First-principles data

In experiments on CdS (phase not stated), the ionisation energy is 7.26 eV (photothreshold). LDA gives the (010) facet of CdS (cadmium sulfide) in Pmmn (film 12.7 angstroms in thickness) an ionization energy of 6.09 eV.
BLYP gives a neutral vacancy on the copper sublattice (13-fold site) in TaCu₃ in P4/mmm (32-atom cell, Cu-rich growth conditions) (remark: doubtful: it includes the strain energy of another functional's geometry) a defect formation energy of 0.70 eV.